1. wurtzite CdSe (space group P63mc): PBE+D3 lowest optical-branch frequency at the BZ center (negative for an imaginary mode) 23.10 cm-1
2. InTe (space group P$\bar{6}$m2): r2SCAN+rVV10 lowest optical-branch frequency at the BZ center (negative for an imaginary mode) 16.87 cm-1
3. ScYN$_2$ (space group P4/mmm): PBE lowest optical-branch frequency at the BZ center (negative for an imaginary mode) -131.0 cm-1
4. NbScH$_2$ (space group Pmmm), +2.4% biaxial strain in the (100) plane: PBE lowest optical-branch frequency at the BZ center (negative for an imaginary mode) 142.7 cm-1
5. MgTe3 (space group P-421m): PBE lowest optical-branch frequency at the BZ center (negative for an imaginary mode) 31.55 cm-1
6. zinc-blende InAs, +0.75% biaxial strain in the (110) plane: SevenNet-l3i5 (machine-learned potential) lowest optical-branch frequency at the BZ center (negative for an imaginary mode) 194.3 cm-1
7. Hg$_2$SSe (space group P$\bar{4}$m2), -0.5% uniaxial strain along [001]: PET-MAD-S 1.6 (machine-learned potential) lowest optical-branch frequency at the BZ center (negative for an imaginary mode) 25.23 cm-1
8. NaSbO$_2$ (space group P4mm), +2% biaxial strain in the (110) plane: PBEsol lowest optical-branch frequency at the BZ center (negative for an imaginary mode) 178.1 cm-1
9. CoFe$_2$Ni (space group P$\bar{6}$m2): PET-OMat-S (machine-learned potential) lowest optical-branch frequency at the BZ center (negative for an imaginary mode) 64.32 cm-1
10. Al$_2$CoRu (space group P4/mmm), -2.4% biaxial strain in the (001) plane, other dimensions held: r²SCAN lowest optical-branch frequency at the BZ center (negative for an imaginary mode) 203.0 cm-1
11. SnCs$_4$S$_4$ (space group P$\bar{4}$3m): PBE lowest optical-branch frequency at the BZ center (negative for an imaginary mode) 24.89 cm-1
12. K$_3$Cs (space group Fm$\bar{3}$m): PBE+D4 lowest optical-branch frequency at the BZ center (negative for an imaginary mode) 46.47 cm-1
13. Ru$_2$WTi (space group P4/mmm): MACE-MPA-0 (machine-learned potential) lowest optical-branch frequency at the BZ center (negative for an imaginary mode) 98.87 cm-1
14. alpha-anhydrous cadmium sulfate, +1.5% biaxial strain in the (001) plane: PBE lowest optical-branch frequency at the BZ center (negative for an imaginary mode) 62.97 cm-1
15. In$_2$GaAlO$_6$ (space group #8): PBEsol lowest optical-branch frequency at the BZ center (negative for an imaginary mode) 68.98 cm-1, ε$_∞$ (isotropic average) 4.387, n$_∞$ (orientational average) 2.094
16. NbLaBa$_2$O$_6$ (space group C2/m): PBEsol lowest optical-branch frequency at the BZ center (negative for an imaginary mode) 64.91 cm-1, ε$_∞$ (isotropic average) 4.930, n$_∞$ (orientational average) 2.220
17. wurtzite ZnO (space group P6$_3$mc), +1% uniaxial strain along [11-20]: PET-MAD-S 1.6 (machine-learned potential) lowest optical-branch frequency at the BZ center (negative for an imaginary mode) 92.94 cm-1
18. Cd$_6$B$_2$C$_3$O$_3$ (space group Pmm2): MACE-MPA-0 (machine-learned potential) lowest optical-branch frequency at the BZ center (negative for an imaginary mode) -91.06 cm-1
19. RuMo (space group P$\bar{6}$m2): MACE-MPA-0 (machine-learned potential) lowest optical-branch frequency at the BZ center (negative for an imaginary mode) 88.34 cm-1
20. Al$_5$As$_4$Sb (space group I$\bar{4}$m2): PBEsol lowest optical-branch frequency at the BZ center (negative for an imaginary mode) 57.07 cm-1
21. ZnHgSTe (space group R3m), at 4 GPa: Stillinger-Weber (force field) lowest optical-branch frequency at the BZ center (negative for an imaginary mode) 60.15 cm-1
22. Nb$_2$LiRbO$_6$ (space group R3): MACE-MPA-0 (machine-learned potential) lowest optical-branch frequency at the BZ center (negative for an imaginary mode) 68.32 cm-1
23. Al$_2$CaSi$_2$ (space group P$\bar{3}$m1), +2% biaxial strain in the (0001) plane: PBEsol lowest optical-branch frequency at the BZ center (negative for an imaginary mode) 113.4 cm-1
24. C, 2D form, -1.6% biaxial strain in its plane: SCC-DFTB+LJ (tight binding) lowest optical-branch frequency at the BZ center (negative for an imaginary mode) 763.1 cm-1